Calculated properties

MoNF4* dissociation to MoF4* and N* on β-Mo2N(001) (Mo/N termination) / optB88-vdW//rev-vdW-DF2 (remark: this method puts whole depositions too far uphill) / energy change of the surface reaction, each species adsorbed on its own: -0.35 eV
reaction Ru(acac)3* + H* → Ru(acac)2* + Hacac* on Al-terminated RuAl(100), Hacac: acetylacetone (enol), acac: acetylacetonate / rev-vdW-DF2 (remark: this method puts whole depositions too far uphill) / energy change of the surface reaction, each species adsorbed on its own: -4.28 eV
clean ruthenium (0001) surface, reaction RuO4 → RuO4* (between the inhibitors) at a full inhibitor layer of butanal (bound by butanal → C4H7O* + ½ H2; 3.8 per nm²), supercell area of 1.57 nm² / optB88-vdW//r2SCAN+rVV10 (remark: not checked against measurements; the inhibitors move aside, over an unknown barrier) / E(adsorbed products) − E(separated reactants): -3.30 eV
reaction Ir(CH2CHCHCH2)(Cp)* + O* → Ir(cyclo[CCHCHCHCH])(CH2CHCHCH2)* + OH* on Ir(211) / optB88-vdW//rev-vdW-DF2 (remark: this method puts whole depositions too far uphill) / energy change of the surface reaction, each species adsorbed on its own: -1.53 eV
amorphous SiO2 with 4.1 OH per 100 Å² of surface, reaction [C2H3O2]* + Ru(acac)2(CO)2 → [C2H3O2]Ru(acac)2(CO)* + CO (Ru(acac)2(CO)2 = bis(acetylacetonato)dicarbonylruthenium) at a full inhibitor layer of acetic acid (bound by AcOH + OH* → C2H3O2* + H2O; 3.4 per nm²), supercell area of 1.45 nm² / optB88-vdW//r2SCAN+rVV10 (remark: not checked against measurements; one patch of a glass that a learned potential made; the separated products may be too high; the slab has a lower form) / reaction energy including product desorption, relative to the separated reactants: 0.38 eV
amorphous Al2O3 with 7.2 OH per 100 Å² of surface, reaction OH* + aniline → NHPh* + H2O, supercell area of 1.11 nm² / ωB97M-V//r2SCAN+rVV10 (remark: not checked against measurements; one patch of a glass that a learned potential made; the slab has a lower form) / E(adsorbed products) − E(separated reactants): -0.33 eV / reaction energy including product desorption, relative to the separated reactants: 0.24 eV / energy required to desorb the gaseous product: 0.57 eV
surface reaction CHCHCHCHC_ads → CHCHC_ads + C2H2_ads over Mo(321) / RPBE//rev-vdW-DF2 (remark: not checked against measurements) / energy change of the surface reaction, each species adsorbed on its own: -0.88 eV
NiAl(110) with 1.1 Br per nm² on its terrace, etch step *AlBr + *Br → AlBr2(g) (the Al is an adatom, and takes Br from the terrace), cell area 0.92 nm² / r2SCAN+rVV10 (remark: not checked against measurements; the open-shell product is less sure) / ΔE to the separated products: 3.11 eV / ΔE_des of the gaseous product: 3.22 eV
the reaction Ti(NH)I* → Ti(NH)* + I* on N/Ti-terminated TiN(100) / r2SCAN+rVV10//rev-vdW-DF2 (remark: this method puts whole depositions too far uphill) / energy change of the surface reaction, each species adsorbed on its own: 1.42 eV
clean copper (111) surface, reaction [C4H10O3P]* + Ru(tmm)(CO)3 → [C4H10O3P]Ru(tmm)(CO)2* + CO (Ru(tmm)(CO)3 = tricarbonyl(trimethylenemethane)ruthenium) at a full inhibitor layer of butylphosphonic acid (bound by BuPO3H2 → PC4H10O3* + ½ H2; 5.4 per nm²), less one molecule per cell,, supercell area of 1.48 nm² / rev-vdW-DF2//r2SCAN+rVV10 (remark: not checked against measurements; the reference layer relaxed to a lower form) / reaction energy including product desorption, relative to the separated reactants: 3.41 eV
CCHC* → CCC* + H* on Si-terminated TiSi(210) (b < c < a) / optB88-vdW//rev-vdW-DF2 (remark: not checked against measurements) / energy change of the surface reaction, each species adsorbed on its own: 0.53 eV
fluorinated bixbyite In2O3(111), with 10.1 F per nm², etch step *InF4 + *O + HF(g) + HF(g) → *InF4-F + *O-H + HF(g) (HF splitting its H-F bond over InF4 and O, with a second HF as the proton's relay), 1.78 nm² cell / r2SCAN+rVV10 (remark: not checked against measurements; the surface has many forms, and lower ones may exist) / reaction energy at infinite separation of both reactants and products: -0.96 eV / reaction energy from the separated reactants to the adsorbed products, before desorption: -1.80 eV / ΔE_des of the gaseous product: 0.84 eV
CH4(ads) → CH3(ads) + H(ads) on Ni-terminated δ-Ni2Si(100) (axes b < a < c) / optB88-vdW//rev-vdW-DF2 (remark: not checked against measurements) / energy change of the surface reaction, each species adsorbed on its own: 0.35 eV
elementary step CH3N(CH2)NH2* + O* → CH3N(CH)NH2* + OH* on W(110) / optB88-vdW//rev-vdW-DF2 (remark: not checked against measurements) / energy change of the surface reaction, each species adsorbed on its own: 0.61 eV
SiCl2N(C(CH3)(NCH(CH3)2))(CH(CH3)2)* dissociation on Si-terminated NiSi2(111) (forming SiClN(C(CH3)(NCH(CH3)2))(CH(CH3)2)* + Cl*) / rev-vdW-DF2 (remark: not checked against measurements) / energy change of the surface reaction, each species adsorbed on its own: -0.37 eV
TiHI3(a) + H(a) → TiI3(a) + H2(a) on Al3Ti(110) (Al-terminated) / rev-vdW-DF2 (remark: this method puts whole depositions too far uphill) / energy change of the surface reaction, each species adsorbed on its own: 0.52 eV